CoMoTi₄ (space group P-3m1, trigonal) was studied in r²SCAN, where its formation energy per atom equals -0.09 eV per atom.